{"formula": "amorphous InGaZnO4 with 6.9 OH per nm²", "case": "surface Ga atom (bonded to 4 O; 2.0 Å below the surface's top heavy atom; one of 2 alike)", "xc": "HSE06 ΔSCF on r²SCAN+rVV10 geometries", "remark": "its lab check passed, but had no case like this; one small patch, and a learned potential made the glass; the surface is metastable, as it has a lower form", "core-level Ga 2p3/2 binding-energy shift (relative to the substrate's own line) [eV]": 0.19}